[GGA-PBEsol] Mo3N2 (R-3m, No. 166): K0 = 347 GPa
[r²SCAN] orthorhombic distrontium germanide (Pnma, No. 62): lattice thermal conductivity κL in the c direction at 600 K from the phonon BTE with the r2SCAN functional = 0.75 W/(m K)
[r²SCAN] cesium vanadium trioxide (Pbcm, No. 57): volumetric mass density = 3.97 g/cc, energy relative to competing phases = -24 meV atom⁻¹, E_coh = 5.33 eV per atom
[DD-r²SCANH with spin-orbit coupling] zinc telluride (P6422, No. 181): computed bandgap energy = 1.39 eV; vs lab value: ZnTe (F-43m): band gap 2.26 eV (bulk)
[r²SCAN+rVV10] ordered Mg0.2Hg0.8Se (I-4m2, No. 119): magnetic moment = 0.00 Bohr magnetons per atom
[r²SCAN] Ba2Pd2Au (Cmce, No. 64): volumetric mass density = 8.58 g/cc, energy relative to competing phases = 43 meV atom⁻¹, E_coh = 3.80 eV per atom, total DOS at the Fermi energy = 0.65 per eV per atom
[r²SCAN+rVV10] 2H-tungsten(IV) sulfide (P63/mmc, No. 194): G = 43 GPa, elastic modulus (E) = 104 GPa; vs lab value: WS2 (P63/mmc): Young's modulus 302.4 GPa (monolayer)
[r²SCAN] LaAg4Zn4In4 (I4/mcm): G = 30 GPa, elastic modulus (E) = 80 GPa